Q: What does harmonic transition-state theory on rev-vdW-DF2 give for the reaction Ru(acac)3* → Ru(CH3C(O)CHC(CH2)O)(acac)2* + H* on Ru(0001) precovered with 0.6 acac per nm² (1.59 nm² cell, acac: acetylacetonate) (remark: this method missed its lab check on clean surfaces' barriers; may be too fast, as any rise to the separated fragments isn't counted)?
A: The base-10 logarithm of the forward reaction rate constant in s⁻¹ at 200 °C is 12.5, the base-10 logarithm of the forward reaction rate constant in s⁻¹ at 300 °C is 12.6 and the base-10 logarithm of the forward reaction rate constant in s⁻¹ at 400 °C is 12.7.

Q: What does harmonic transition-state theory on RPBE//rev-vdW-DF2 give for SiO* dissociation to O* and Si* on the Mo(321) surface (remark: the barrier may be too low, as DFT didn't follow the whole path)?
A: The base-10 logarithm of the forward reaction rate constant in s⁻¹ at 200 °C is 8.8, the base-10 logarithm of the forward reaction rate constant in s⁻¹ at 300 °C is 9.6, the base-10 logarithm of the forward reaction rate constant in s⁻¹ at 400 °C is 10.1, the log10 of the backward rate constant in site⁻¹ s⁻¹ at 300 °C and unit coverages is 5.9 and the log10 of the reaction probability per gas-surface collision at 300 °C is 0.0.